compound	case	theory	remark	Al 2p3/2 BE shift from the substrate signal [eV]
pristine AlN (10-10) facet	surface Al atom (bonded to 3 N, and to N of the adsorbate; level with the adsorbate-free surface's top heavy atom; Al-N 1.85 to 1.97 Å, Al-adsorbate N 1.95 Å) beside reacted Ta(NMe2)5 (split into C8H24N4Ta (on Al and N) and C2H6N (on Al)), adsorbate coverage of 0.59 per nm²	PBEsol ΔSCF on r²SCAN+rVV10 geometries	its lab check passed, but had no case like this; other products may be lower	0.98
pristine surface of amorphous Al2O3	surface Al atom (bonded to 3 O, and to Cl of the adsorbate; 0.2 Å below the adsorbate-free surface's top heavy atom) beside intact adsorbed AlCl3, adsorbate coverage of 0.90 per nm²	HSE06 ΔSCF on r²SCAN+rVV10 geometries	its lab check passed, but had no case like this; one small patch, and a learned potential made the glass; partly dissociated, with a bond stretched by over 18%; a bond of the surface opens	0.48